First-principles data

Crystal & Symmetry & Theory & Lattice constant a [Å] & Lattice constant c [Å] & Density [g/cm³] & Mean distance to the nearest neighbour [Å] \\
\hline
trigonal GaAl$_{2}$As$_{3}$ & #156 & PBEsol & 4.015 & 19.65 & 4.219 & 2.456 \\